Calculated properties

| Formula | Case | Theory | Remark | Result |
|---|---|---|---|---|
| (10-10) surface of GaN with one NH2 group bound to each outermost gallium atom and one hydrogen atom to each outermost nitrogen atom | Mo atom (in ClMoO2; bonded to 2 O and Cl, and to 2 N of the surface) of the adsorbed product of the step N-H* + MoO2Cl2 → N-MoO2Cl* + HCl, at a coverage of 1.01/nm² | HSE06 ΔSCF on r2SCAN+rVV10 geometries | its lab check passed, but had no case like this; its calibration, in a metal, may not carry over; the product may have lower forms; less sure, as electrons probably drifted into a level that the hole pulls down; functionals disagree widely; less sure for a transition metal in a compound | Mo 3d5/2 XPS binding energy referred to the vacuum level of the surface before adsorption and calibrated to a single measured peak 236.53 eV |
| clean Mo(110) | surface Mo atom (bonded to H and 10 Mo, and to Si of the adsorbate; level with the adsorbate-free surface's top heavy atom; one of 2 alike) beside reacted SiH4 (split into SiH (on Mo) and 3 × H (on Mo)), at a coverage of 0.89/nm² | r2SCAN ΔSCF on r2SCAN+rVV10 geometries | its lab check passed, but had no case like this; other products may be lower | binding energy Eb of the molybdenum 3d5/2 level with respect to the Fermi energy after calibration to one experimental line 227.70 eV; XPS chemical shift of Mo 3d5/2 from the substrate component -0.20 eV; Mo 3d5/2 initial-state shift vs. the substrate line -0.17 eV; final-state contribution to the Mo 3d5/2 core-level shift relative to the substrate peak -0.03 eV |
| bare Si(100), with buckled dimers (p(2×2)) | Mo atom (in ClMoO2; bonded to 2 O and Cl, and to Si of the surface) of the adsorbed product of the step MoO2Cl2 → MoO2Cl* + Cl*, coverage 0.85 per nm² | r2SCAN ΔSCF on r2SCAN+rVV10 geometries | its lab check passed, but had no case like this; its calibration, in a metal, may not carry over; the product may have lower forms; less sure, as electrons probably drifted into a level that the hole pulls down; about the mean of a spin-split line; less sure for a transition metal in a compound | Mo 3d5/2 XPS binding energy referred to the vacuum level of the surface before adsorption and calibrated to a single measured peak 234.82 eV |
| pristine (-111) facet of m-ZrO2 | Mo atom (bonded to 6 C) of intact adsorbed Mo(CO)6, at a coverage of 0.75/nm² | PBEsol ΔSCF on r2SCAN+rVV10 geometries | its lab check passed, but had no case like this; its calibration, in a metal, may not carry over; less sure for a transition metal in a compound | Mo 3d5/2 XPS binding energy referred to the vacuum level of the surface before adsorption and calibrated to a single measured peak 233.01 eV |
| clean Ge(100)-p(2×2) with buckled dimers | Mo atom (bonded to 2 O and 2 Cl, and to Ge of the surface) of intact adsorbed MoO2Cl2, at a coverage of 0.78/nm² | r2SCAN ΔSCF on r2SCAN+rVV10 geometries | its lab check passed, but had no case like this; its calibration, in a metal, may not carry over; less sure, as electrons probably drifted into a level that the hole pulls down; less sure for a transition metal in a compound | Mo 3d5/2 XPS binding energy referred to the vacuum level of the surface before adsorption and calibrated to a single measured peak 235.40 eV |
| β-Si3N4(0001) with 6.0 NH2 and 6.0 NH per nm² | Mo atom (in F5Mo; bonded to 5 F, and to N of the surface) of the adsorbed product of the step N-H* + MoF6 → N-MoF5* + HF, coverage 0.67 per nm² | PBEsol ΔSCF on r2SCAN+rVV10 geometries | its lab check passed, but had no case like this; its calibration, in a metal, may not carry over; the product may have lower forms; less sure, as electrons probably drifted into a level that the hole pulls down; functionals disagree widely; less sure for a transition metal in a compound | Mo 3d5/2 XPS binding energy referred to the vacuum level of the surface before adsorption and calibrated to a single measured peak 235.85 eV |
| clean W(110) | Mo atom (bonded to 5 Cl, and to 2 W of the surface) of intact adsorbed MoCl5, at a coverage of 0.88/nm² | r2SCAN ΔSCF on r2SCAN+rVV10 geometries | its lab check passed, but had no case like this; may be in another magnetic state; its calibration, in a metal, may not carry over; at best metastable, as a reacted form is lower; less sure for a transition metal in a compound | binding energy Eb of the molybdenum 3d5/2 level with respect to the Fermi energy after calibration to one experimental line 227.90 eV |